First-principles data

Q: What does r2SCAN+rVV10 give for LiMn2ScSe4 in P21/c?
A: The largest atomic magnetic moment is 4.31 μ_B, the μ0M is 0.00 T and the ferromagnetic stabilization energy relative to the lowest competing magnetic order is -86 meV per magnetic atom.

Experimentally, Fe3Al0.5Si0.5 (alloy) has a saturation moment per atom of 1.38 μB (10 K, spontaneous magnetisation, vibrating sample magnetometer).
Q: What does DFT (PBE) give for Al1 Fe6 Si1 in P4/mmm, no. 123?
A: The largest atomic magnetic moment is 2.52 μ_B, the μ0M is 1.40 T, the magnitude of the spin polarization at the Fermi level is 37 % and the ferromagnetic stabilization energy relative to the lowest competing magnetic order is 36 meV per magnetic atom.

Task: estimate the r2SCAN meta-GGA result for Co10 Ge3 O16 in R-3m, no. 166 (remark: the magnetic order is undecided).
Answer: largest atomic magnetic moment 2.55 μ_B, μ0M 0.48 T and ferromagnetic stabilization energy relative to the lowest competing magnetic order -50 meV per magnetic atom

Q: What does r2SCAN meta-GGA give for Gd1 Pt3 in Pm-3m, no. 221?
A: The largest atomic magnetic moment is 7.01 μ_B, the μ0M is 0.00 T, the magnitude of the spin polarization at the Fermi level is 0.0 % and the ferromagnetic stabilization energy relative to the lowest competing magnetic order is -5 meV per magnetic atom.